compound & space group & functional & result \\
\hline
ScZrCuZn & F-43m, #216 & DFT (r2SCAN) & imaginary dielectric function ε$_2$ (interband only) at 3 eV 12; imaginary dielectric function ε$_2$ (interband only) at 5 eV 8.3 \\
Rb$_3$TlCe$_2$Se$_6$ & C2/m, #12 & r²SCAN+rVV10 shifted to the HSE06 gap & index of refraction at 589 nm for light polarized perpendicular to the ab-plane 2.76; RI at 589 nm (along a) 3.33; refractive index along the b axis at 589 nm 3.40 \\
Ba$_2$ZrTe$_4$ & P2$_1$/m, #11 & r²SCAN+rVV10 & stiffness matrix element C$_{44}$ 11.1 GPa; stiffness matrix element C$_{55}$ 18.7 GPa; stiffness matrix element C$_{66}$ 1.8 GPa; stiffness matrix element C$_{15}$ -9.9 GPa; stiffness matrix element C$_{25}$ -0.5 GPa; stiffness matrix element C$_{35}$ 7.8 GPa \\
MgNiPtIn & F-43m, #216 & DFT (r2SCAN) & average volume per atom 16 A^3/atom \\
CsV2OS2 & P4/mmm & DFT (r2SCAN) & stiffness matrix element C$_{11}$ 199 GPa; stiffness matrix element C$_{12}$ 39.4 GPa; stiffness matrix element C$_{13}$ 19.8 GPa; stiffness matrix element C$_{33}$ 64.5 GPa; stiffness matrix element C$_{44}$ 26.7 GPa; stiffness matrix element C$_{66}$ 52.7 GPa \\
CaCuCo2F8 & Cmmm & r²SCAN+U & Cu quadrupolar coupling magnitude 145 MHz; frequency of the uppermost Cu NQR line 72.6 MHz; EFG V$_{zz}$ (Co) -9.72 ×10²¹ V/m²; quadrupole asymmetry parameter for cobalt 0.31; Co quadrupolar coupling magnitude 98.7 MHz; frequency of the uppermost Co NQR line 20.9 MHz \\
Sc$_2$Ni$_3$Rh & R-3m, #166 & DFT (r2SCAN) & optical dielectric constant (real part, 633 nm) -9.5; imaginary part of the dielectric constant at a wavelength of 633 nm 29 \\
Y$_5$Ru$_2$Au & I4/mcm, #140 & DFT (r2SCAN) & unscreened free-carrier plasma energy ħω_p 2.35 eV; minimum principal-axis bare plasma energy ħω_p,min 1.95 eV; lowest plasmon excitation energy 12.17 eV; LSPR quality factor −ε′/ε″ (λ = 633 nm) 0.10; fraction of incident sunlight absorbed by an opaque specimen 40 %; luminous transmittance of a 10 nm thick film 21 % \\
CaBeNbN$_3$ & P2$_1$/m, #11 & DFT (r2SCAN) & hull distance 34 meV/atom; E$_{coh}$ per atom 5.71 eV per atom; volumetric mass density 4.43 g/cm³ \\
Na$_2$FeRuO$_6$ & P2$_1$/c, #14 & hybrid DFT (HSE06) & calculated energy gap 0.0 eV \\
CaHf$_2$Rh$_3$ & P4/mmm, #123 & DFT (r2SCAN) & reflectivity (450 nm) 33 %; reflectivity (550 nm) 40 %; reflectivity (633 nm) 50 %; reflectivity (650 nm) 52 % \\
La$_4$Co$_2$Zn$_3$ & P2/m, #10 & DFT (r2SCAN) & enthalpy of formation -0.2 eV per atom \\
Ag$_2$PdAuCl$_6$ & P1, #1 & r²SCAN+rVV10 & m$_e$* 14.00 m_0 \\
Ru$_2$MoGa & P4/mmm, #123 & DFT (r2SCAN) & enthalpy of formation -0.2 eV per atom \\
Bi$_2$MnF$_8$ & C2/m, #12 & r²SCAN+U & net magnetic moment μ 0.0 μB per atom \\
Sr5Ga2As6 & Pbam & r²SCAN+rVV10 & average Bader volume per Sr atom 19.4 Å³; average Bader volume per Ga atom 18.5 Å³; average Bader volume per As atom 36.0 Å³ \\
C$_{12}$H$_6$N$_4$O$_2$Zn & Pc, #7 & r²SCAN+rVV10 & enthalpy of formation -0.1 eV per atom \\
Ba$_4$SiP$_4$ & P4$_2$/nmc, #137 & r²SCAN+rVV10 & B/G 2.07; longitudinal sound velocity v$_L$ 4.15 km s⁻¹; S-wave velocity V$_S$ 2.25 km s⁻¹; Debye sound velocity v$_D$ 2.51 km s⁻¹; Θ$_D$ 239 K; κ$_{min}$ 0.49 W/mK \\
Na2Mg(SeO4)2·2H2O & P-1 & DFT (r2SCAN) & stiffness matrix element C$_{11}$ 104 GPa; stiffness matrix element C$_{12}$ 27.6 GPa; stiffness matrix element C$_{13}$ 19.7 GPa; stiffness matrix element C$_{22}$ 81.7 GPa; stiffness matrix element C$_{23}$ 29.1 GPa; stiffness matrix element C$_{33}$ 81.3 GPa \\
RbTlSnCl$_6$ & P-31c, #163 & r²SCAN+rVV10 & electron occupation of the 4p subshell per rubidium atom 6.0; rubidium 4p band centre (filled states only, valence band top at zero) -8.78 eV; electron occupation of the 6s subshell per thallium atom 2.0; thallium 6s band centre (filled states only, valence band top at zero) -2.84 eV; electron occupation of the 6p subshell per thallium atom 0.7; electron occupation of the 5s subshell per tin atom 1.1 \\
Sr$_2$Ag$_4$AlSn$_3$ & P-4m2, #115 & DFT (r2SCAN) & position of the reflectivity dip 490 nm; reflectance at the local minimum of the reflection spectrum 39 % \\
Ba$_2$PrRuO$_6$ & C2/m, #12 & r²SCAN shifted to the HSE06 gap & static refractive index n(0) 2.24; electronic part of the relative permittivity (ε$_{el}$) 5.02; index of refraction at 589 nm 2.37; optical birefringence (λ → ∞) 0.026; optical birefringence at 589 nm 0.044; photon energy at which the direct absorption coefficient reaches 1 μm⁻¹ 2.98 eV \\
TiNb$_3$In & C2/m, #12 & DFT (r2SCAN) & density of states at the Fermi level 0.81 per eV per atom \\
BaSbF & P21/m & r²SCAN+rVV10 & imaginary dielectric function ε$_2$ (interband only) at 3 eV 3.3; imaginary dielectric function ε$_2$ (interband only) at 5 eV 4.6 \\
NiCu & P-6m2, #187 & DFT (r2SCAN) & unscreened free-carrier plasma energy ħω_p 5.70 eV; minimum principal-axis bare plasma energy ħω_p,min 5.06 eV; lowest plasmon excitation energy 13.06 eV; LSPR quality factor −ε′/ε″ (λ = 633 nm) 0.48; fraction of incident sunlight absorbed by an opaque specimen 32 %; luminous transmittance of a 10 nm thick film 22 % \\
Ti2PdAl & P4/mmm & DFT (r2SCAN) & imaginary dielectric function ε$_2$ (interband only) at 0.5 eV 81; imaginary dielectric function ε$_2$ (interband only) at 0.75 eV 48; imaginary dielectric function ε$_2$ (interband only) at 1 eV 31; imaginary dielectric function ε$_2$ (interband only) at 1.25 eV 23; imaginary dielectric function ε$_2$ (interband only) at 1.5 eV 20; imaginary dielectric function ε$_2$ (interband only) at 2 eV 16 \\
CaNbO$_3$ & P-1, #2 & DFT (r2SCAN) & average Bader volume per Ca atom 11.7 Å³; average Bader volume per Nb atom 10.6 Å³; average Bader volume per O atom 14.3 Å³ \\
Sn$_4$PoSe$_3$ & Pm, #6 & r²SCAN+rVV10 & hull distance 27 meV/atom; E$_{coh}$ per atom 3.42 eV per atom; volumetric mass density 6.53 g/cm³; E$_{form}$ (SOC) -0.342 eV per atom \\
Sr$_2$Au$_4$Ga$_3$Al & P-4m2, #115 & DFT (r2SCAN) & d$_{NN}$(Au–Ga) 2.60 Å; d$_{NN}$(Au–Al) 2.62 Å; d$_{NN}$(Sr–Ga) 3.42 Å \\
La$_2$Fe$_2$Ni$_{15}$ & R-3m, #166 & DFT (r2SCAN) & volume magnetization μ$_{0M}$ 0.63 T; spin polarization at the Fermi level -63 % \\
V2MnRh3 & Cmmm & DFT (r2SCAN) & Mn quadrupolar coupling magnitude 6.33 MHz; frequency of the uppermost Mn NQR line 1.80 MHz \\
TiRu4Sn3 & I4/mmm & DFT (r2SCAN) & stiffness matrix element C$_{11}$ 332 GPa; stiffness matrix element C$_{12}$ 159 GPa; stiffness matrix element C$_{13}$ 136 GPa; stiffness matrix element C$_{33}$ 353 GPa; stiffness matrix element C$_{44}$ 82.8 GPa; stiffness matrix element C$_{66}$ 104 GPa \\